DFT results

Within HSE06 on r2SCAN geometries, an In atom (neighbours O at 2.05, 2.15, 2.15, 2.17 and 2.18 Å; nearest metal Ga at 3.07 Å; 3.03 Å from the defect) at an O vacancy holding one H (charge 0; as H on metal; the missing O was bonded to 2 In, 1 Ga and 1 Zn; nearest metals Zn at 2.0 Å, Ga at 2.2 Å, In at 2.6 Å, In at 2.9 Å and Ga at 3.2 Å) in InGaZnO₄ in a low-density amorphous state at 4.75 g/cm³ (remark: not checked against measurements; a learned potential made the glass; this method's Ga and In couplings were 30 to 70% too small in two measured radicals; the isotropic part lacks core polarization; this form is never the stable one in HSE06) is found to have an a_iso(¹¹⁵In) of 61.6 MHz, a principal value of A(¹¹⁵In) with the smallest magnitude of 60.7 MHz, a ¹¹⁵In hyperfine interaction along the principal axis of second-strongest coupling of 60.9 MHz and a strongest principal hyperfine coupling to the indium-115 nucleus of 63.3 MHz.

An In atom (neighbours O at 2.03, 2.06, 2.08 and 2.12 Å; nearest metal Zn at 3.11 Å; 2.55 Å from the defect) at an O vacancy (charge +1; the missing O was bonded to 1 In, 1 Ga and 1 Zn; nearest metals Ga at 1.9 Å, Zn at 2.3 Å, In at 2.5 Å, Ga at 3.2 Å and Zn at 3.2 Å) in amorphous mixed oxide of indium, gallium and zinc in the atomic proportions 1:2:1 was studied in LAK on r2SCAN geometries (remark: not checked against measurements; a learned potential made the glass; the isotropic part lacks core polarization; this form is never the stable one in HSE06), where its a_iso(¹¹⁵In) equals 205 MHz, its principal value of A(¹¹⁵In) with the smallest magnitude equals 200 MHz, its ¹¹⁵In hyperfine interaction along the principal axis of second-strongest coupling equals 201 MHz and its strongest principal hyperfine coupling to the indium-115 nucleus equals 215 MHz.

An In atom (neighbours O at 2.07, 2.10, 2.20, 2.22 and 2.23 Å; H at 2.11 Å; nearest metal Zn at 2.96 Å; 2.07 Å from the defect) at an O vacancy holding two H (charge +1; as two H on metals; the missing O was bonded to 3 In; nearest metals In at 2.1 Å, In at 2.1 Å, In at 2.2 Å, Zn at 3.3 Å and Zn at 3.4 Å) in indium zinc oxide (amorphous, 5 In per 1 Zn) was studied in LAK on r2SCAN geometries (remark: a learned potential made the glass; the structure isn't a minimum in HSE06; the isotropic part lacks core polarization; this form is never the stable one in HSE06), where its a_iso(¹¹⁵In) equals -48.2 MHz, its principal value of A(¹¹⁵In) with the smallest magnitude equals -45.6 MHz, its ¹¹⁵In hyperfine interaction along the principal axis of second-strongest coupling equals -47.6 MHz and its strongest principal hyperfine coupling to the indium-115 nucleus equals -51.4 MHz.

Within DFT (r2SCAN), an In atom (neighbours O at 2.04, 2.08, 2.08 and 2.14 Å; H at 2.17 Å; nearest metal Ga at 3.10 Å; 2.17 Å from the defect) at interstitial H (charge 0; as H on metal; nearest metals Zn at 1.6 Å, In at 2.2 Å, Ga at 2.5 Å, Ga at 3.1 Å and Ga at 3.2 Å) in amorphous mixed oxide of indium, gallium and zinc in the atomic proportions 1:3:2 (remark: a learned potential made the glass; the structure isn't a minimum in HSE06; this method's Ga and In couplings were 30 to 70% too small in two measured radicals; the isotropic part lacks core polarization; this form is never the stable one in HSE06) is found to have an a_iso(¹¹⁵In) of -57.6 MHz, a principal value of A(¹¹⁵In) with the smallest magnitude of -56.0 MHz, a ¹¹⁵In hyperfine interaction along the principal axis of second-strongest coupling of -58.2 MHz and a strongest principal hyperfine coupling to the indium-115 nucleus of -58.7 MHz.

Within HSE06 on r2SCAN geometries, an In atom (neighbours O at 2.05, 2.14, 2.14 and 2.29 Å; nearest metal Ga at 3.18 Å; 1.88 Å from the defect) with the most spin in its sphere at an O vacancy (charge +1; the missing O was bonded to 3 In; nearest metals In at 1.9 Å, In at 2.2 Å, In at 2.3 Å, Ga at 3.0 Å and Zn at 3.1 Å) in amorphous mixed oxide of indium, gallium and zinc in the atomic proportions 4:2:3 (remark: not checked against measurements; a learned potential made the glass; it may ionize in a larger cell; this method's Ga and In couplings were 30 to 70% too small in two measured radicals; the isotropic part lacks core polarization; this form is never the stable one in HSE06) is found to have an a_iso(¹¹⁵In) of 2306 MHz, a principal value of A(¹¹⁵In) with the smallest magnitude of 2234 MHz, a ¹¹⁵In hyperfine interaction along the principal axis of second-strongest coupling of 2236 MHz and a strongest principal hyperfine coupling to the indium-115 nucleus of 2447 MHz.

An In atom (neighbours O at 2.09, 2.11, 2.17, 2.18 and 2.24 Å; nearest metal Ga at 3.10 Å; 2.15 Å from the defect) at an O vacancy (charge +1; the missing O was bonded to 1 In and 2 Ga; nearest metals Ga at 1.8 Å, Ga at 2.0 Å, In at 2.1 Å, Ga at 3.6 Å and Ga at 3.6 Å) in amorphous In-Ga oxide (In:Ga = 1:5) was studied in HSE06 on r2SCAN geometries (remark: not checked against measurements; a learned potential made the glass; this method's Ga and In couplings were 30 to 70% too small in two measured radicals; the isotropic part lacks core polarization; this form is never the stable one in HSE06), where its a_iso(¹¹⁵In) equals 558 MHz, its principal value of A(¹¹⁵In) with the smallest magnitude equals 531 MHz, its ¹¹⁵In hyperfine interaction along the principal axis of second-strongest coupling equals 534 MHz and its strongest principal hyperfine coupling to the indium-115 nucleus equals 608 MHz.

An In atom (neighbours O at 2.04, 2.21, 2.23, 2.30 and 2.35 Å; H at 1.93 Å; nearest metal Ga at 3.00 Å; 1.93 Å from the defect) at an O vacancy holding one H (charge 0; as H on metal; the missing O was bonded to 3 In and 1 Ga; nearest metals Ga at 1.8 Å, In at 2.4 Å, In at 2.5 Å, In at 2.6 Å and Ga at 3.4 Å) in amorphous mixed oxide of indium, gallium and zinc in the atomic proportions 2:1:2 was studied in DFT (r2SCAN) (remark: not checked against measurements; a learned potential made the glass; it may ionize in a larger cell; this method's Ga and In couplings were 30 to 70% too small in two measured radicals; the isotropic part lacks core polarization; this form is never the stable one in HSE06), where its a_iso(¹¹⁵In) equals 96.0 MHz, its principal value of A(¹¹⁵In) with the smallest magnitude equals 88.0 MHz, its ¹¹⁵In hyperfine interaction along the principal axis of second-strongest coupling equals 89.0 MHz and its strongest principal hyperfine coupling to the indium-115 nucleus equals 112 MHz.

Within LAK on r2SCAN geometries, an In atom (neighbours O at 2.12, 2.16, 2.16, 2.17, 2.24 and 2.29 Å; nearest metal Ga at 3.16 Å; 5.08 Å from the defect) at an O vacancy (charge +1; the missing O was bonded to 2 In and 2 Ga; nearest metals Ga at 1.7 Å, In at 2.0 Å, In at 2.4 Å, Ga at 2.5 Å and Ga at 3.4 Å) in amorphous In-Ga oxide (In:Ga = 1:2) (remark: not checked against measurements; a learned potential made the glass; the isotropic part lacks core polarization; this form is never the stable one in HSE06) is found to have an a_iso(¹¹⁵In) of 72.2 MHz, a principal value of A(¹¹⁵In) with the smallest magnitude of 69.5 MHz, a ¹¹⁵In hyperfine interaction along the principal axis of second-strongest coupling of 69.8 MHz and a strongest principal hyperfine coupling to the indium-115 nucleus of 77.2 MHz.

An In atom (neighbours O at 2.05, 2.06, 2.14, 2.23 and 2.25 Å; nearest metal Zn at 3.09 Å; 4.46 Å from the defect) at an O vacancy holding two H (charge +1; as two H on metals; the missing O was bonded to 2 In and 1 Zn; nearest metals Zn at 1.8 Å, In at 2.1 Å, In at 2.2 Å, In at 3.2 Å and In at 3.4 Å) in indium zinc oxide (amorphous, 1 In per 1 Zn) was studied in HSE06 on r2SCAN geometries (remark: a learned potential made the glass; the structure isn't a minimum in HSE06; this method's Ga and In couplings were 30 to 70% too small in two measured radicals; the isotropic part lacks core polarization; this form is never the stable one in HSE06), where its a_iso(¹¹⁵In) equals -44.0 MHz, its principal value of A(¹¹⁵In) with the smallest magnitude equals -42.7 MHz, its ¹¹⁵In hyperfine interaction along the principal axis of second-strongest coupling equals -44.5 MHz and its strongest principal hyperfine coupling to the indium-115 nucleus equals -44.8 MHz.

Within HSE06 on r2SCAN geometries, an In atom (neighbours O at 2.08, 2.10, 2.20, 2.21, 2.24 and 2.35 Å; nearest metal In at 3.15 Å; 4.95 Å from the defect) at an O vacancy (charge +1; the missing O was bonded to 3 Ga; nearest metals Ga at 1.9 Å, Ga at 2.2 Å, Ga at 2.2 Å, Ga at 3.3 Å and In at 3.3 Å) in indium gallium oxide (amorphous, 1 In per 1 Ga) (remark: not checked against measurements; a learned potential made the glass; it may ionize in a larger cell; this method's Ga and In couplings were 30 to 70% too small in two measured radicals; the isotropic part lacks core polarization; this form is never the stable one in HSE06) is found to have an a_iso(¹¹⁵In) of 131 MHz, a principal value of A(¹¹⁵In) with the smallest magnitude of 127 MHz, a ¹¹⁵In hyperfine interaction along the principal axis of second-strongest coupling of 128 MHz and a strongest principal hyperfine coupling to the indium-115 nucleus of 138 MHz.

Within HSE06 on r2SCAN geometries, an In atom (neighbours O at 2.03, 2.05, 2.17, 2.19 and 2.43 Å; H at 2.31 Å; nearest metal Zn at 2.91 Å; 2.31 Å from the defect) at interstitial H (charge 0; as H on metal; nearest metals Zn at 1.8 Å, In at 2.3 Å, In at 2.8 Å, Zn at 3.0 Å and Ga at 3.1 Å) in amorphous mixed oxide of indium, gallium and zinc in the atomic proportions 3:1:2 (remark: a learned potential made the glass; the structure isn't a minimum in HSE06; this method's Ga and In couplings were 30 to 70% too small in two measured radicals; the isotropic part lacks core polarization; this form is never the stable one in HSE06) is found to have an a_iso(¹¹⁵In) of -137 MHz, a principal value of A(¹¹⁵In) with the smallest magnitude of -125 MHz, a ¹¹⁵In hyperfine interaction along the principal axis of second-strongest coupling of -141 MHz and a strongest principal hyperfine coupling to the indium-115 nucleus of -145 MHz.

An In atom (neighbours O at 2.03, 2.09, 2.10, 2.19 and 2.29 Å; nearest metal Zn at 3.12 Å; 4.39 Å from the defect) at an O vacancy (charge +1; the missing O was bonded to 3 Ga; nearest metals Ga at 1.8 Å, Ga at 2.4 Å, Ga at 2.8 Å, Ga at 2.9 Å and Ga at 3.1 Å) in amorphous mixed oxide of indium, gallium and zinc in the atomic proportions 1:4:1 was studied in HSE06 on r2SCAN geometries (remark: not checked against measurements; a learned potential made the glass; this method's Ga and In couplings were 30 to 70% too small in two measured radicals; the isotropic part lacks core polarization; this form is never the stable one in HSE06), where its a_iso(¹¹⁵In) equals 59.6 MHz, its principal value of A(¹¹⁵In) with the smallest magnitude equals 56.3 MHz, its ¹¹⁵In hyperfine interaction along the principal axis of second-strongest coupling equals 56.8 MHz and its strongest principal hyperfine coupling to the indium-115 nucleus equals 65.6 MHz.

Within HSE06 on r2SCAN geometries, an In atom (neighbours O at 2.13, 2.15, 2.17, 2.23, 2.32 and 2.36 Å; nearest metal Zn at 3.15 Å; 5.19 Å from the defect) at an O vacancy holding one H (charge 0; as H on metal; the missing O was bonded to 1 In and 2 Zn; nearest metals In at 1.7 Å, Zn at 2.2 Å, Zn at 2.5 Å, Zn at 2.6 Å and Zn at 3.1 Å) in indium zinc oxide (amorphous, 1 In per 5 Zn) (remark: not checked against measurements; a learned potential made the glass; this method's Ga and In couplings were 30 to 70% too small in two measured radicals; the isotropic part lacks core polarization; this form is never the stable one in HSE06) is found to have an a_iso(¹¹⁵In) of -12.1 MHz, a principal value of A(¹¹⁵In) with the smallest magnitude of -10.4 MHz, a ¹¹⁵In hyperfine interaction along the principal axis of second-strongest coupling of -13.0 MHz and a strongest principal hyperfine coupling to the indium-115 nucleus of -13.0 MHz.

Within LAK on r2SCAN geometries, an In atom (neighbours O at 2.10, 2.19, 2.21 and 2.24 Å; nearest metal Zn at 3.06 Å; 2.08 Å from the defect) with the most spin in its sphere at an O vacancy (charge +1; the missing O was bonded to 2 In and 1 Ga; nearest metals In at 2.1 Å, Ga at 2.5 Å, In at 2.6 Å, Zn at 3.1 Å and In at 4.0 Å) in amorphous mixed oxide of indium, gallium and zinc in the atomic proportions 1:1:2 (remark: not checked against measurements; a learned potential made the glass; the isotropic part lacks core polarization; this form is never the stable one in HSE06) is found to have an a_iso(¹¹⁵In) of 4888 MHz, a principal value of A(¹¹⁵In) with the smallest magnitude of 4800 MHz, a ¹¹⁵In hyperfine interaction along the principal axis of second-strongest coupling of 4816 MHz and a strongest principal hyperfine coupling to the indium-115 nucleus of 5047 MHz.

An In atom (neighbours O at 2.07, 2.14, 2.19, 2.21, 2.22 and 2.42 Å; nearest metal Zn at 2.93 Å; 5.64 Å from the defect) at an O vacancy (charge +1; the missing O was bonded to 2 In and 2 Zn; nearest metals In at 2.0 Å, Zn at 2.1 Å, In at 2.2 Å, Zn at 2.6 Å and Ga at 3.6 Å) in amorphous mixed oxide of indium, gallium and zinc in the atomic proportions 5:1:6 was studied in LAK on r2SCAN geometries (remark: not checked against measurements; a learned potential made the glass; the isotropic part lacks core polarization; this form is never the stable one in HSE06), where its a_iso(¹¹⁵In) equals 33.9 MHz, its principal value of A(¹¹⁵In) with the smallest magnitude equals 30.8 MHz, its ¹¹⁵In hyperfine interaction along the principal axis of second-strongest coupling equals 31.1 MHz and its strongest principal hyperfine coupling to the indium-115 nucleus equals 39.8 MHz.

An In atom (neighbours O at 2.07, 2.10, 2.15 and 2.25 Å; nearest metal Zn at 2.95 Å; 1.9 Å from the defect) with the most spin in its sphere at an O vacancy (charge +1; the missing O was bonded to 2 In, 1 Ga and 1 Zn; nearest metals In at 1.9 Å, Zn at 2.2 Å, Ga at 2.3 Å, In at 2.8 Å and Zn at 3.7 Å) in amorphous mixed oxide of indium, gallium and zinc in the atomic proportions 2:1:3 was studied in DFT (r2SCAN) (remark: not checked against measurements; a learned potential made the glass; this method's Ga and In couplings were 30 to 70% too small in two measured radicals; the isotropic part lacks core polarization; this form is never the stable one in HSE06), where its a_iso(¹¹⁵In) equals 2580 MHz, its principal value of A(¹¹⁵In) with the smallest magnitude equals 2497 MHz, its ¹¹⁵In hyperfine interaction along the principal axis of second-strongest coupling equals 2500 MHz and its strongest principal hyperfine coupling to the indium-115 nucleus equals 2744 MHz.

Within DFT (r2SCAN), an In atom (neighbours O at 2.09, 2.10, 2.12, 2.23 and 2.36 Å; nearest metal In at 3.07 Å; 4.68 Å from the defect) at an O vacancy (charge +1; the missing O was bonded to 3 In and 1 Ga; nearest metals Ga at 1.8 Å, In at 2.3 Å, In at 2.4 Å, In at 3.2 Å and In at 3.7 Å) in amorphous In-Ga oxide (In:Ga = 3:1) (remark: not checked against measurements; a learned potential made the glass; it may ionize in a larger cell; this method's Ga and In couplings were 30 to 70% too small in two measured radicals; the isotropic part lacks core polarization; this form is never the stable one in HSE06) is found to have an a_iso(¹¹⁵In) of 138 MHz, a principal value of A(¹¹⁵In) with the smallest magnitude of 135 MHz, a ¹¹⁵In hyperfine interaction along the principal axis of second-strongest coupling of 135 MHz and a strongest principal hyperfine coupling to the indium-115 nucleus of 144 MHz.

An In atom (neighbours O at 2.07, 2.11, 2.12, 2.17 and 2.17 Å; nearest metal Zn at 2.95 Å; 3.2 Å from the defect) at interstitial H (charge 0; as H on metal; nearest metals Zn at 1.9 Å, Zn at 2.2 Å, Zn at 2.7 Å, Zn at 2.7 Å and Zn at 2.9 Å) in amorphous In-Zn oxide (In:Zn = 1:3) was studied in DFT (r2SCAN) (remark: a learned potential made the glass; this method's Ga and In couplings were 30 to 70% too small in two measured radicals; the isotropic part lacks core polarization; this form is never the stable one in HSE06), where its a_iso(¹¹⁵In) equals -29.5 MHz, its principal value of A(¹¹⁵In) with the smallest magnitude equals -29.0 MHz, its ¹¹⁵In hyperfine interaction along the principal axis of second-strongest coupling equals -29.1 MHz and its strongest principal hyperfine coupling to the indium-115 nucleus equals -30.4 MHz.

An In atom (neighbours O at 2.07, 2.11, 2.12, 2.18 and 2.19 Å; nearest metal In at 3.08 Å; 4.95 Å from the defect) at an O vacancy (charge +1; the missing O was bonded to 2 In and 2 Zn; nearest metals Zn at 2.2 Å, In at 2.2 Å, In at 2.3 Å, Zn at 2.5 Å and Zn at 3.5 Å) in amorphous mixed oxide of indium, gallium and zinc in the atomic proportions 2:1:1 was studied in DFT (r2SCAN) (remark: not checked against measurements; a learned potential made the glass; it may ionize in a larger cell; this method's Ga and In couplings were 30 to 70% too small in two measured radicals; the isotropic part lacks core polarization; this form is never the stable one in HSE06), where its a_iso(¹¹⁵In) equals 98.0 MHz, its principal value of A(¹¹⁵In) with the smallest magnitude equals 97.0 MHz, its ¹¹⁵In hyperfine interaction along the principal axis of second-strongest coupling equals 97.0 MHz and its strongest principal hyperfine coupling to the indium-115 nucleus equals 101 MHz.

An In atom (neighbours O at 2.05, 2.13, 2.18, 2.19 and 2.19 Å; nearest metal In at 3.03 Å; 2.13 Å from the defect) at an O vacancy (charge +1; the missing O was bonded to 3 In; nearest metals In at 2.0 Å, In at 2.1 Å, In at 2.9 Å, In at 3.2 Å and In at 3.7 Å) in indium zinc oxide (amorphous, 2 In per 1 Zn) was studied in LAK on r2SCAN geometries (remark: not checked against measurements; a learned potential made the glass; it may ionize in a larger cell; the isotropic part lacks core polarization; this form is never the stable one in HSE06), where its a_iso(¹¹⁵In) equals 312 MHz, its principal value of A(¹¹⁵In) with the smallest magnitude equals 305 MHz, its ¹¹⁵In hyperfine interaction along the principal axis of second-strongest coupling equals 306 MHz and its strongest principal hyperfine coupling to the indium-115 nucleus equals 325 MHz.

Within DFT (r2SCAN), an In atom (neighbours O at 2.11, 2.14, 2.31, 2.41 and 2.57 Å; nearest metal Zn at 3.01 Å; 1.86 Å from the defect) with the most spin in its sphere at an O vacancy (charge +1; the missing O was bonded to 2 In, 1 Ga and 1 Zn; nearest metals In at 1.9 Å, Zn at 2.2 Å, In at 2.4 Å, Ga at 2.6 Å and Ga at 3.7 Å) in amorphous mixed oxide of indium, gallium and zinc in the atomic proportions 2:3:1 (remark: not checked against measurements; a learned potential made the glass; it may ionize in a larger cell; this method's Ga and In couplings were 30 to 70% too small in two measured radicals; the isotropic part lacks core polarization; this form is never the stable one in HSE06) is found to have an a_iso(¹¹⁵In) of 5878 MHz, a principal value of A(¹¹⁵In) with the smallest magnitude of 5805 MHz, a ¹¹⁵In hyperfine interaction along the principal axis of second-strongest coupling of 5807 MHz and a strongest principal hyperfine coupling to the indium-115 nucleus of 6022 MHz.

An In atom (neighbours O at 2.10, 2.17, 2.24, 2.24, 2.25 and 2.40 Å; nearest metal Ga at 3.06 Å; 4.6 Å from the defect) at an O vacancy (charge +1; the missing O was bonded to 3 In and 1 Ga; nearest metals Ga at 1.8 Å, In at 2.3 Å, In at 2.6 Å, In at 2.7 Å and In at 3.7 Å) in amorphous mixed oxide of indium, gallium and zinc in the atomic proportions 3:2:1 was studied in LAK on r2SCAN geometries (remark: not checked against measurements; a learned potential made the glass; the isotropic part lacks core polarization; this form is never the stable one in HSE06), where its a_iso(¹¹⁵In) equals 86.0 MHz, its principal value of A(¹¹⁵In) with the smallest magnitude equals 84.0 MHz, its ¹¹⁵In hyperfine interaction along the principal axis of second-strongest coupling equals 84.0 MHz and its strongest principal hyperfine coupling to the indium-115 nucleus equals 90.0 MHz.